RPBE run on single chromium adatom at the B-type step edge, with its triangular microfacet, on ruthenium (0001) (remark: the same calculation in r2SCAN+rVV10 missed its lab check on metal adatoms; functionals disagree on its spin) finished: energy change on adsorbing a free atom at the step's foot (negative if bound) = -3.148 eV
r²SCAN+rVV10 run on isolated In adatom at the A-type step (square microfacet) of Os(0001) (remark: this method missed its lab check on metal adatoms) finished: energy change on adsorbing a free atom at the step's foot (negative if bound) = -4.617 eV
r²SCAN+rVV10 run on a single Ir adatom at a B step (with a triangular microfacet) of Al(111) (remark: this method missed its lab check on metal adatoms; the adatom is metastable, as it's lower once it enters or rearranges the surface) finished: energy change on adsorbing a free atom at the step's foot (negative if bound) = -8.312 eV
r²SCAN+rVV10 run on single titanium adatom at a close-packed step of Rh(100) (remark: this method missed its lab check on metal adatoms; the program warned about an electronic state; the slab's magnetism may be an artefact) finished: energy change on adsorbing a free atom at the step's foot (negative if bound) = -7.188 eV
DFT-PBEsol run on single nickel adatom at a close-packed step of Ir(100) (remark: the same calculation in r2SCAN+rVV10 missed its lab check on metal adatoms; functionals disagree on its spin) finished: energy change on adsorbing a free atom at the step's foot (negative if bound) = -5.780 eV